crystal  symmetry  system  theory  remark  result
clean In₂O₃(111) (bixbyite, space group Ia-3)  -  C atom (bonded to 3 H and C) of intact adsorbed EtOH, coverage 0.56 × 10¹⁴ cm⁻²  r²SCAN ΔSCF on r²SCAN+rVV10 geometries  -  C 1s BE (vs. E_vac of the adsorbate-free surface, one-point calibration to experiment) 290.55 eV
α-cristobalite SiO2(101) with 4.9 single silanols per nm²  -  band of the antisymmetric deformation of CH3 bonded to N (11 modes per cell) at the reacting site after the step Mg-O-H* + Hf(NMe2)4 → Mg-O-Hf(NMe2)3* + HNMe2 (earlier: MgCp2 binds at O-H and loses Cp as CpH, then H2O replaces the grafted group's Cp with OH, releasing CpH), 1.6 nm² cell  rev-vdW-DF2  such values missed their lab check in r2SCAN+rVV10; the product may have lower forms  intensity-weighted ⟨ν̃_harm⟩ 1438 cm-1
clean Mo(110) + 1.2 Br/nm²  -  recoil ejection of Br from the surface, outermost Br atom with 3 Br-Mo bonds to the surface, 4.379 eV recoil along the outward surface normal, 0.84 nm² cell, 0 K, single trajectory  r²SCAN molecular dynamics  -  force pulling the Br atom back toward the surface at 16.61 fs 1.84 eV/Å; force pulling the Br atom back toward the surface at 35.69 fs 1.81 eV/Å; force pulling the Br atom back toward the surface at 54.23 fs 1.50 eV/Å; force pulling the Br atom back toward the surface at 80.84 fs 1.04 eV/Å; force pulling the Br atom back toward the surface at 113.35 fs 0.58 eV/Å; force pulling the Br atom back toward the surface at 149.35 fs 0.33 eV/Å
cubic Y₂O₃  Ia3̄, no. 206  F–Zr complex (F_O–Zr_Y), most stable configuration of each charge state  HSE  not checked against measurements  hydrostatic strain-induced shift in formation energy for charge state q = 0 at ΔV/V = -1.5% 9 meV; hydrostatic strain-induced shift in formation energy for charge state q = 0 at ΔV/V = +1.5% -13 meV; strain-induced change in formation energy of the defect in charge state 0, most favourable orientation, (001) biaxial strain of -2% -14 meV; strain-induced change in formation energy of the defect in charge state 0, most favourable orientation, (001) biaxial strain of +2% -64 meV; formation energy at -1% strain under [110] uniaxial stress relative to the unstrained crystal, charge state 0, energetically most favourable orientation -41 meV; formation energy at +1% strain under [110] uniaxial stress relative to the unstrained crystal, charge state 0, energetically most favourable orientation -34 meV
zinc blende GaN with Zn on 37.5% of the cation sites and W on 12.5% of the cation sites  -  stress-free, one quasi-random Ga24Zn18W6N48 cell  r²SCAN  not checked against measurements; a structure has almost no gap, so the k-mesh may be too coarse  energy relative to the wurtzite phase -51.0 meV per formula unit
CCHCHCHCC adsorbed on Si-terminated tetragonal WSi2(112) precovered with 14.5 Si per nm²  -  1.24 nm² cell  rev-vdW-DF2  this method missed its lab check on clean surfaces; the surface itself rearranges; the layer rearranges into a higher form than its reference, and a lower one may exist; the search may have missed a lower arrangement of the layer  formation energy ΔEf with respect to gaseous CH₄ and H₂ 7.69 eV
isolated Nb(ads) at step B (triangular microfacet) of Cu(111)  -  -  transition-state theory on PBEsol with r²SCAN+rVV10's prefactor  the same calculation in r2SCAN+rVV10 missed its lab check on barriers; the adatom is metastable, as it's lower once it enters or rearranges the surface; functionals disagree on its spin  interlayer mass-transport rate per path, hopping mechanism, downward, at 25 °C 3.4e-05 s⁻¹; interlayer mass-transport rate per path, hopping mechanism, downward, at 100 °C 0.079 s⁻¹; interlayer mass-transport rate per path, hopping mechanism, downward, at 250 °C 540 s⁻¹; interlayer mass-transport rate per path, hopping mechanism, downward, at 400 °C 73000 s⁻¹
C1 N1 Ti2  I4₁/amd, no. 141  Ni substitutional on C, alloy with ordered site occupancies  optB86b-vdW on r²SCAN geometries  not checked against measurements  dissolution energy of Ni with bulk Ni and diamond as reference states 3.33 eV
InAs  F-43m  in tension along [210], other stresses relaxed  RPBE  -  true tensile stress at 30% strain 8.24 GPa
amorphous indium-gallium oxide (1:2 In:Ga)  -  O atom (bonded to 1 In and 2 Ga; 3.93 Å from the defect) at interstitial H (charge -1; as a hydroxyl; nearest metals Ga at 2.4 Å, In at 2.6 Å, Ga at 2.7 Å, Ga at 2.8 Å and Ga at 3.1 Å)  LAK on r²SCAN geometries  such values missed their lab check; a learned potential made the glass; metals trap two of the electrons, and in HSE06 such forms are almost never as stable as charge +1; includes a lasting rearrangement of the glass  nuclear quadrupole coupling constant C_Q of ¹⁷O 2.87 MHz
hexagonal La₂O₃  -  Al–Ge complex (Al_La–Ge_La), charge 0, spin 1/2, about C1 symmetry, nucleus: O with 5 La at 2.43 to 2.80 Å, 3.11 Å from the atom with the most spin, mean of 2 alike  PBEsol on HSE06 geometries  this charge is never the stable one  ¹⁷O hyperfine coupling (Axx + Ayy + Azz)/3 -9.92 MHz; ¹⁷O anisotropic hfi parameter (A∥ − a)/2 -5.29 MHz; ¹⁷O nuclear quadrupole coupling e²Qq/h 0.96 MHz; atomic spin population (Voronoi partitioning) 0.042 electrons
amorphous indium-gallium oxide (3:1 In:Ga)  -  O atom (neighbours Ga at 1.84 Å (which has 4 O), In at 2.16 Å (6 O), In at 2.18 Å (6 O), In at 2.52 Å (6 O)), quenched sample no. 5, free of defects, convolved with a 1 eV broadening function, energies calibrated on the observed peak of ZnO  LAK with a full core hole on r²SCAN geometries  such values missed their lab check; a learned potential made the glass  rising-edge energy at 0.25 Mb in the O K-edge absorption spectrum 532.17 eV; E_centroid (O K-edge XAS, 528–548 eV) 538.26 eV; position of the 1st of 3 absorption peaks at the O K edge 533.9 eV; O K-edge photoabsorption peak location (no. 2 of 3) 537.2 eV; O K-edge XAS peak energy E_peak (3rd of 3) 541.9 eV
h-BN-like ZnO with 8.33% Cd substitution on the cation sublattice, layers constrained to be planar  -  pinned to the wurtzite polymorph's (0001) surface mesh, biaxial in-plane strain of +2%, cation disorder from a single Zn₄₄Cd₄O₄₈ SQS  HSE06 on r²SCAN+rVV10 geometries  not checked against measurements  total energy relative to the wurtzite-structure film 185.6 meV per formula unit
monoclinic ZrO2  P21/c  N on O's site next to Ti on Zr's site, charge +2, spin 1/2, on the O site with 3 Zr at a mean 2.09 Å, about C1 symmetry, nucleus: O with 1 Ti at 1.94 Å and 2 Zr at 2.14 to 2.23 Å, 2.47 Å from the atom with the most spin  HSE  -  ¹⁷O hyperfine coupling (Axx + Ayy + Azz)/3 -12.1 MHz; ¹⁷O anisotropic hfi parameter (A∥ − a)/2 -8.80 MHz; ¹⁷O nuclear quadrupole coupling e²Qq/h -1.85 MHz; asymmetry parameter η 0.36; atomic spin population (Voronoi partitioning) 0.054 electrons; integrated s spin density inside the atomic PAW sphere 0.002 electrons
amorphous indium-zinc oxide (1:5 In:Zn)  -  H atom (neighbours Zn at 1.85 Å (which has 4 O), In at 1.87 Å (4 O), In at 2.45 Å (3 O); nearest O at 2.57 and 2.58 Å) at an O vacancy holding one H (charge -1; as H on metal; the missing O was bonded to 2 In and 1 Zn; nearest metals In at 1.7 Å, Zn at 1.8 Å, In at 2.6 Å, Zn at 2.8 Å and In at 3.0 Å)  r²SCAN  such values missed their lab check, which had only other elements; a learned potential made the glass; it may ionize in a larger cell; metals trap two of the electrons, and in HSE06 such forms are almost never as stable as charge +1  ²H quadrupole coupling C_Q (eQV_zz/h) 0.047 MHz; electric field gradient asymmetry parameter 0.30
AlN(101̄0) passivated with one NH₂ group on every outermost Al and one H atom on every outermost N  -  band of the wag of NH2 bonded to Al and Hf (mixed with the twist of NH2 bonded to Al and Hf; one mode per cell) at the reacting site after the step N-H* + HfCl4 → N-HfCl3* + HCl, A_cell = 0.9 nm²  GGA-PBEsol  not checked against measurements; the product may have lower forms  infrared band strength per cell for out-of-plane polarisation 34 km/mol
solid Gd(thd)3(bipy)  -  molecular solid in P1̄, primitive cell of 2 formula units, assumed to pack like the corresponding dysprosium compound  r²SCAN-D4//rev-vdW-DF2  the same calculation in rev-vdW-DF2 missed its lab check on differences between like compounds; melting and decomposition are ignored; this method overstates metal-organics' vapor pressures, on average over tenfold  log10 of the vapor pressure in Pa at 25 °C -8.4; log10 of the vapor pressure in Pa at 200 °C 3.2; log10 of the vapor pressure in Pa at 250 °C 5.0; log10 of the vapor pressure in Pa at 300 °C 6.6; sublimation point at 1 Torr 449 K
gas-phase conversion of Si(CH₃)₃(NH₂) to Si(CH₃)₂(NH₂)₂ via protonolysis by NH₃ with release of CH₄  -  -  CCSD(T)//ωB97X-D3(BJ)  the same calculation in ωB97M-V missed its lab check on activation energies  activation enthalpy at 298 K relative to the separated reactants on the singlet surface 196.2 kJ/mol
HCOOH* → CHOH* + O* on Ru(0001) with 1.3 nm⁻² of preadsorbed 1,3-cyclohexadiene  -  1.59 nm² cell, chd: 1,3-cyclohexadiene  harmonic transition-state theory on rev-vdW-DF2  this method missed its lab check on clean surfaces' barriers; the search may have missed a lower arrangement of the layer  log10 k_fwd (s⁻¹) at 200 °C 5.5; log10 k_fwd (s⁻¹) at 300 °C 6.7; log10 k_fwd (s⁻¹) at 400 °C 7.5
tetragonal (P42/nmc) HfO2 with Ca on 6.25% of the cation sites and Ta on 12.5% of the cation sites  -  stress-free, one quasi-random Hf26Ta4Ca2O64 cell  r²SCAN+rVV10  this method missed its lab check; the tetragonal cell is distorted, and is tetragonal only on average  εr^S (static, mean) 36.9; smallest principal component of the clamped static dielectric tensor 17.6; intermediate principal static dielectric constant (strain-clamped) 43.3; ε_max^S (static, largest principal value) 50.0
low-density a-InGaZnO₄ model with ρ = 5.24 g·cm⁻³  -  O atom (bonded to 2 In and 1 Ga; to 2 In, 1 Ga and 1 Zn without the defect; 3.30 Å from the defect) at an O vacancy with one H 3.9 Å away (charge -1; as H on metal; the missing O was bonded to 2 In and 1 Ga; the metals nearest to the vacant site are In at 1.6 Å, In at 2.0 Å, In at 2.9 Å, In at 3.5 Å and Ga at 3.5 Å)  LAK on r²SCAN geometries  such values missed their lab check; a learned potential made the glass; metals trap two of the electrons, and in HSE06 such forms are almost never as stable as charge +1  nuclear quadrupole coupling constant C_Q of ¹⁷O 2.58 MHz
amorphous indium gallium zinc oxide with an atomic ratio of In:Ga:Zn = 10:1:1  -  O atom (bonded to 3 In and 1 Zn; to 3 In without the defect; 3.62 Å from the defect) at interstitial H (charge -1; as a hydroxyl; nearest metals Ga at 2.7 Å, Zn at 2.7 Å, In at 2.8 Å, In at 3.0 Å and In at 3.2 Å)  r²SCAN  such values missed their lab check; a learned potential made the glass; it may ionize in a larger cell; metals trap two of the electrons, and in HSE06 such forms are almost never as stable as charge +1; includes a lasting rearrangement of the glass  nuclear quadrupole coupling constant C_Q of ¹⁷O 1.58 MHz; electric field gradient asymmetry parameter 0.43
2H-MoTe₂:N (P63/mmc, [N] = 5.4×10²⁰ cm⁻³, 2.08% of Te sites)  -  ordered uncharged dopants in a bulk layered crystal, r2SCAN+rVV10-optimized lattice of the undoped material, spin-orbit effects ignored  LAK on r²SCAN+rVV10 geometries  not checked against measurements; its carriers are neither clearly free nor bound  total magnetic moment per dopant 0.94 μB; site-projected magnetic moment of N 0.12 μB; magnetic moment on the neighbours of N -0.12 μB
Hf₀.₅Zr₀.₅O₂ with the monoclinic P21/c structure, Zn acceptors on 3.12% of the cation sublattice, O-site vacancies (1.56%) providing charge compensation  -  Zr₁₆Hf₁₅ZnO₆₃ SQS supercell, one configuration, matched to the polar phase's (111) plane at 0% biaxial strain, own lowest-energy orientation  HSE06 on r²SCAN+rVV10 geometries  not checked against measurements; the monoclinic phase is strongly distorted  computed band gap Eg (counting any defect levels) 5.42 eV
Co  P63/mmc  in tension along [0001], other stresses relaxed  GGA-PBEsol  past the first instability in PBEsol  length of the most stretched Co–Co bond at 12.5% tensile strain 2.631 Å; length of the most stretched Co–Co bond at 15% tensile strain 2.671 Å; length of the most stretched Co–Co bond at 17.5% tensile strain 2.712 Å; length of the most stretched Co–Co bond at 20% tensile strain 2.753 Å; length of the most stretched Co–Co bond at 22.5% tensile strain 2.794 Å; length of the most stretched Co–Co bond at 25% tensile strain 2.836 Å
alpha-Al2O3  R-3c  Os on Al's site, charge 0, spin 1/2, about C3 symmetry, nucleus: Os with 6 O at 2.02 to 2.04 Å, part of the defect and with the most spin  HSE  transition-metal guests' couplings missed their lab check; much of the isotropic part may be the PAW potential's error; the PAW potential made test molecules' isotropic parts too large; the orbital term is left out, and may be large; the isotropic part lacks core polarization; in a test radical the isotropic part was over 25% off the all-electron value  ¹⁸⁹Os isotropic hyperfine coupling constant -306 MHz
β-Si₃N₄  P6₃/m, no. 176  Rh substitutional on Si, Q = 0, S = 1/2, point group ~Cs  PBEsol on HSE06 geometries  -  spin population summed over all N atoms 0.43 electrons; spin population summed over all Rh atoms 0.51 electrons; spin population summed over all Si atoms 0.06 electrons
amorphous gallium-zinc oxide (1:5 Ga:Zn)  -  O atom (bonded to 2 Ga and 1 Zn; 3.68 Å from the defect) at an O vacancy (charge +2; the missing O was bonded to 1 Ga and 3 Zn; nearest metals Zn at 2.2 Å, Zn at 2.4 Å, Zn at 2.8 Å, Ga at 2.9 Å and Ga at 3.1 Å)  r²SCAN  not checked against measurements; a learned potential made the glass; includes a lasting rearrangement of the glass; without the cell's charged background, about 0.2 eV higher per unit of positive charge; with the core hole its sign may differ  initial-state O 1s core-level shift (CLS) from the mean O binding energy in the defect-free film 0.16 eV; defect-induced initial-state shift in the O 1s binding energy of the same atom 0.15 eV
Co(tmeda)Cl2 adsorbed on Co/Si-terminated CoSi(100) precovered with 3.8 I per nm²  -  1.56 nm² cell, tmeda: tetramethylethylenediamine  RPBE//rev-vdW-DF2  the same calculation in rev-vdW-DF2 missed its lab check on clean surfaces; the search may have missed a lower arrangement of the layer  Ead (negative = bound) -0.03 eV
zinc blende GaP  -  Zn–Zn complex (Zn_Ga–Zn_Ga), charge -1, spin 1/2, about C2v symmetry, nucleus: P with 4 Ga at 2.35 to 2.37 Å, 3.84 Å from the atom with the most spin, mean of 4 alike  DD-PBE0 on HSE06 geometries  probably depends on the cell's size; the isotropic part lacks core polarization  A_iso(³¹P) 3.69 MHz; axial hyperfine parameter b of phosphorus-31 (with A∥ = a + 2b) 7.71 MHz
H interstitial near where Al₂SiO₅ meets the (0001) face of GaN  -  2.8 Å from interface 2 into the amorphous Al₂SiO₅ layer, N-polar GaN(0001̄) in contact with a-Al₂SiO₅, +1 charge state bonded to 1 O, -1 charge state bonded to 1 Al  HSE  one site in one model; one charge is only metastable; its depth differs with its charge; this method missed its lab check; includes rebonding  mass-weighted structural difference between the equilibrium geometries in charge states +1 and -1 15.7 amu^½ Å
Al1 Co1  Pm3̄m, no. 221  decohesion between adjacent (211) planes  r²SCAN  this method missed its lab check; leaves out plastic flow and lattice trapping  minimum Griffith mode-I fracture toughness over crack-front directions 1.43 MPa m^0.5; Griffith K_Ic for the toughest crack-front direction 1.45 MPa m^0.5